Simulation summary

r²SCAN0 run on W4S5Se3 in Pm, Pm order with 35% unlike pairs (remark: doubtful: it includes the strain energy of another functional's geometry) finished: E − E(Pm order, 45% unlike pairs) = 6.444 meV atom⁻¹